Compound; Symmetry; System; experiment; Method; Remark; Result
tetragonal Ni2CoFe2; I4mm, no. 107; -; -; PBEsol; -; "a 2.429 Å; lattice parameter c 18.10 Å; calculated density 8.955 g/cm3; average nearest-neighbor distance 2.429 Å"
rhombohedral ordered Mg0.5Cd0.5SnO3; R3, no. 146; +3% isotropic strain within the (0001) plane; -; PBE; -; "a 5.619 Å; lattice parameter c 14.30 Å; calculated density 5.988 g/cm3; average nearest-neighbor distance 2.127 Å; min. O–1NN distance 2.104 Å; largest O–ligand distance in the first coordination shell 2.266 Å"
rhombohedral ordered Sc0.4In0.4Ga0.2N; R3m, no. 160; +3% uniaxial strain parallel to [0001]; -; PBEsol; -; "a 3.170 Å; lattice parameter c 39.87 Å; calculated density 6.593 g/cm3; average nearest-neighbor distance 2.245 Å; min. In–1NN distance 2.308 Å; largest In–ligand distance in the first coordination shell 2.334 Å"
monoclinic Al2Ga2GeO8; Cm, no. 8; -; -; PBEsol; -; "a 11.96 Å; unit-cell parameter b 2.969 Å; lattice parameter c 9.297 Å; calculated density 4.817 g/cm3; average nearest-neighbor distance 1.829 Å; lattice angle β of the conventional cell 124.6 deg"
orthorhombic ordered Cd0.5Zn0.5S0.75Se0.25; Pmm2, no. 25; -; -; LDA; -; "a 3.927 Å; unit-cell parameter b 3.952 Å; lattice parameter c 11.33 Å; calculated density 5.012 g/cm3; average nearest-neighbor distance 2.396 Å"
monoclinic ordered Hf0.25Zr0.5Ti0.25N; P2/m, no. 10; +3.6% isotropic strain within the (001) plane; -; r²SCAN; -; "a 5.683 Å; unit-cell parameter b 3.292 Å; lattice parameter c 5.406 Å; calculated density 8.156 g/cm3; average nearest-neighbor distance 2.266 Å; min. N–1NN distance 2.251 Å"
SnGeC2; Cm; -0.5% biaxial strain in the (001) plane; -; r²SCAN; -; "a 5.852 Å; unit-cell parameter b 10.13 Å; lattice parameter c 5.569 Å; calculated density 6.499 g/cm3; average nearest-neighbor distance 2.022 Å; min. Ge–1NN distance 1.951 Å"
hexagonal ordered W0.5Mo0.5Co3; P-6m2, no. 187; P = 20 GPa; -; PBE; -; "a 4.993 Å; lattice parameter c 4.003 Å; calculated density 12.17 g/cm3; average nearest-neighbor distance 2.440 Å; min. W–1NN distance 2.494 Å; largest W–ligand distance in the first coordination shell 2.497 Å"
rhombohedral Mn3CdLi2O8; R-3m, no. 166; -3% isotropic strain within the (11-20) plane; -; PBE; -; "a 5.687 Å; lattice parameter c 16.07 Å; calculated density 4.539 g/cm3; average nearest-neighbor distance 1.906 Å; min. O–1NN distance 1.850 Å; largest O–ligand distance in the first coordination shell 1.960 Å"
orthorhombic Sn4CuAg11; Fmm2, no. 42; -; -; r²SCAN; -; "a 9.546 Å; unit-cell parameter b 11.90 Å; lattice parameter c 10.40 Å; calculated density 9.703 g/cm3; average nearest-neighbor distance 2.904 Å; min. Ag–1NN distance 2.882 Å"
tetragonal ordered Hf0.5Ti0.5O2; P4/nbm, no. 125; -0.8% isotropic strain within the (001) plane; unstrained Hf0.5Ti0.5O2 (Pbcn): density 7.21 g/cm³; PBEsol; -; "a 4.987 Å; lattice parameter c 4.876 Å; calculated density 7.950 g/cm3; average nearest-neighbor distance 1.914 Å; min. Ti–1NN distance 1.864 Å; largest Ti–ligand distance in the first coordination shell 1.864 Å"
orthorhombic VTiO4; Cmmm, no. 65; +1% isotropic strain within the (010) plane; -; PBEsol; -; "a 6.505 Å; unit-cell parameter b 6.477 Å; lattice parameter c 2.903 Å; calculated density 4.420 g/cm3; average nearest-neighbor distance 1.929 Å; min. Ti–1NN distance 1.944 Å"
monoclinic SnRe2WTe8; Pm, no. 6; P = 4 GPa; -; rev-vdW-DF2; -; "a 6.267 Å; unit-cell parameter b 3.416 Å; lattice parameter c 13.71 Å; calculated density 9.624 g/cm3; average nearest-neighbor distance 2.748 Å"
trigonal Al2Ni2CoTi; P3m1, no. 156; +3% isotropic strain within the (0001) plane; -; PBE; -; "a 4.232 Å; lattice parameter c 5.021 Å; calculated density 5.931 g/cm3; average nearest-neighbor distance 2.486 Å; min. Al–1NN distance 2.490 Å; largest Al–ligand distance in the first coordination shell 2.988 Å"
GeSi5N8; Pm; -1.2% biaxial strain in the (001) plane; -; PBE; -; "a 7.623 Å; unit-cell parameter b 2.920 Å; lattice parameter c 7.770 Å; calculated density 3.579 g/cm3; average nearest-neighbor distance 1.742 Å; min. Ge–1NN distance 1.805 Å"
monoclinic FeMn3P4; Pm, no. 6; +0.75% isotropic strain within the (010) plane; -; PBE; -; "a 5.210 Å; unit-cell parameter b 3.110 Å; lattice parameter c 5.860 Å; calculated density 6.026 g/cm3; average nearest-neighbor distance 2.265 Å; min. Fe–1NN distance 2.240 Å"
cubic NiIrDy2; Fm-3m, no. 225; -; -; PBEsol; -; "a 6.674 Å; calculated density 12.87 g/cm3; average nearest-neighbor distance 2.890 Å"
cubic HgLiP; F-43m, no. 216; +2% isotropic strain within the (111) plane; -; PBE; -; "a 6.220 Å; calculated density 6.587 g/cm3; average nearest-neighbor distance 2.654 Å; min. Hg–1NN distance 2.661 Å; largest Hg–ligand distance in the first coordination shell 2.704 Å; perpendicular strain ε⊥ along the (111) normal -1.107 %"
cubic HfSnO3; Pm-3m, no. 221; -; -; PBEsol; -; "a 4.094 Å; calculated density 8.352 g/cm3; average nearest-neighbor distance 2.217 Å; min. Hf–1NN distance 2.047 Å; largest Hf–ligand distance in the first coordination shell 2.047 Å"
orthorhombic Al4AgNiCo2; Pmmm, no. 47; -1.5% uniaxial strain parallel to [100]; -; PBEsol; -; "a 2.834 Å; unit-cell parameter b 5.774 Å; lattice parameter c 6.106 Å; calculated density 6.521 g/cm3; average nearest-neighbor distance 2.476 Å; min. Al–1NN distance 2.415 Å"
orthorhombic ordered CeAlGe0.5Si0.5; Imm2, no. 44; -1% uniaxial strain parallel to [001]; -; PBE; -; "a 4.235 Å; unit-cell parameter b 4.256 Å; lattice parameter c 14.58 Å; calculated density 5.496 g/cm3; average nearest-neighbor distance 2.683 Å; min. Al–1NN distance 2.412 Å"
tetragonal NbTiSr2O6; P4/mmm, no. 123; -; -; PBE; -; "a 4.007 Å; lattice parameter c 8.009 Å; calculated density 5.321 g/cm3; average nearest-neighbor distance 2.149 Å; min. Nb–1NN distance 2.003 Å; largest Nb–ligand distance in the first coordination shell 2.011 Å"
tetragonal GaAgTe2; I-42d, no. 122; -; a = 6.283, c = 11.94 Å (chalcopyrite), density 6.05 g/cm³ (chalcopyrite, X-ray); PBEsol; -; "a 6.270 Å; lattice parameter c 12.14 Å; calculated density 6.022 g/cm3; average nearest-neighbor distance 2.663 Å"
monoclinic ordered Hf0.25Zr0.75O2; Pm, no. 6; -; -; PBEsol; -; "a 5.385 Å; unit-cell parameter b 3.416 Å; lattice parameter c 7.634 Å; calculated density 6.861 g/cm3; average nearest-neighbor distance 2.084 Å; lattice angle β of the conventional cell 90.23 deg"
triclinic ordered Hf0.5Zr0.5N; P-1, no. 2; -; -; PBEsol; -; "a 3.143 Å; unit-cell parameter b 5.445 Å; lattice parameter c 6.255 Å; calculated density 10.68 g/cm3; average nearest-neighbor distance 2.251 Å"
cubic HfO2; Fm-3m, no. 225; -; a = 5.11 Å (cubic), density 10.3 g/cm³ (fluorite, high-temperature phase); PBEsol; -; "a 5.020 Å; calculated density 11.05 g/cm3; average nearest-neighbor distance 2.174 Å"
trigonal VWS4; P-3m1, no. 164; +1% isotropic strain within the (0001) plane; -; PBE+D3(BJ); -; "a 3.178 Å; lattice parameter c 23.60 Å; calculated density 5.842 g/cm3; average nearest-neighbor distance 2.381 Å; min. S–1NN distance 2.348 Å; largest S–ligand distance in the first coordination shell 2.412 Å"
TiRuO3; R3c; -1% uniaxial strain along [0001]; -; r²SCAN; -; "a 4.905 Å; lattice parameter c 14.79 Å; calculated density 6.366 g/cm3; average nearest-neighbor distance 1.960 Å; min. Ti–1NN distance 1.937 Å; largest Ti–ligand distance in the first coordination shell 2.107 Å"
trigonal ordered Hf0.5Ti0.5Cr2; P-3m1, no. 164; -; -; PBE; -; "a 4.969 Å; lattice parameter c 7.939 Å"
W4N3; I4/mmm; at 4 GPa; -; r²SCAN; -; "a 4.232 Å; lattice parameter c 8.627 Å; calculated density 16.71 g/cm3; average nearest-neighbor distance 2.125 Å"
trigonal ZnCd5S5Se; P3m1, no. 156; P = 0.5 GPa; -; r²SCAN; -; "a 4.110 Å; lattice parameter c 20.30 Å; calculated density 4.845 g/cm3; average nearest-neighbor distance 2.509 Å"
CuCl2; -; 2D form, in-plane uniaxial ε = +1.5%, ⊥ shortest lattice translation; -; PBE; doubtful; a 3.282 Å